AgCo3La6 (P21/m, no. 11); r²SCAN; ⟨q_Bader⟩(La): 0.98 e; ⟨q_Bader⟩(Co): -1.54 e; ⟨q_Bader⟩(Ag): -1.25 e
Zr3SiO (Cmcm, no. 63); r²SCAN; ⟨q_Bader⟩(Zr): 1.17 e; ⟨q_Bader⟩(Si): -2.04 e; ⟨q_Bader⟩(O): -1.49 e
Zn2KCs2F7 (I4/mmm, no. 139); r²SCAN; ⟨q_Bader⟩(Cs): 0.90 e; ⟨q_Bader⟩(K): 0.90 e; ⟨q_Bader⟩(Zn): 1.51 e; ⟨q_Bader⟩(F): -0.82 e
Fr2CuH3 (C2/c); r²SCAN; ⟨q_Bader⟩(Fr): 0.76 e; ⟨q_Bader⟩(Cu): 0.13 e; ⟨q_Bader⟩(H): -0.55 e
AlNi3Fe (C2/m, no. 12); r²SCAN; ⟨q_Bader⟩(Fe): 0.00 e; ⟨q_Bader⟩(Ni): -0.62 e; ⟨q_Bader⟩(Al): 1.87 e
Mg2Au4ZnAl (R-3m); r²SCAN; ⟨q_Bader⟩(Mg): 1.64 e; ⟨q_Bader⟩(Au): -1.36 e; ⟨q_Bader⟩(Zn): 0.46 e; ⟨q_Bader⟩(Al): 1.71 e
Ru2BaP2 (I4/mmm, no. 139); r²SCAN; ⟨q_Bader⟩(Ba): 1.34 e; ⟨q_Bader⟩(Ru): -0.11 e; ⟨q_Bader⟩(P): -0.56 e
ferroelectric lithium tantalate; r²SCAN; ⟨q_Bader⟩(Li): 0.91 e; ⟨q_Bader⟩(Ta): 3.04 e; ⟨q_Bader⟩(O): -1.32 e
ErCd3 (Cmcm); r²SCAN; ⟨q_Bader⟩(Er): 1.45 e; ⟨q_Bader⟩(Cd): -0.48 e
V4MgO8F4 (P1, no. 1); r²SCAN+U; ⟨q_Bader⟩(Mg): 1.79 e; ⟨q_Bader⟩(V): 2.32 e; ⟨q_Bader⟩(O): -1.01 e; ⟨q_Bader⟩(F): -0.74 e
Co2ZrPa (Amm2, no. 38); r²SCAN; ⟨q_Bader⟩(Pa): 1.04 e; ⟨q_Bader⟩(Zr): 1.42 e; ⟨q_Bader⟩(Co): -1.23 e
Sn2Ag2Sr (C2/m, no. 12); r²SCAN; ⟨q_Bader⟩(Sr): 1.42 e; ⟨q_Bader⟩(Ag): -0.40 e; ⟨q_Bader⟩(Sn): -0.31 e
Ba3MnTi2O9 (P-3m1); r²SCAN+U; ⟨q_Bader⟩(Ba): 1.57 e; ⟨q_Bader⟩(Mn): 2.00 e; ⟨q_Bader⟩(Ti): 2.35 e; ⟨q_Bader⟩(O): -1.27 e
SnVNi2 (C2/m, no. 12); r²SCAN; ⟨q_Bader⟩(Ni): -0.57 e; ⟨q_Bader⟩(V): 1.03 e; ⟨q_Bader⟩(Sn): 0.10 e
BiY6Se3S2 (C2/m, no. 12); r²SCAN; ⟨q_Bader⟩(Y): 1.69 e; ⟨q_Bader⟩(Bi): -1.74 e; ⟨q_Bader⟩(Se): -1.59 e; ⟨q_Bader⟩(S): -1.83 e
PtMgLa (P-62m, no. 189); r²SCAN; ⟨q_Bader⟩(La): 1.38 e; ⟨q_Bader⟩(Mg): 1.36 e; ⟨q_Bader⟩(Pt): -2.74 e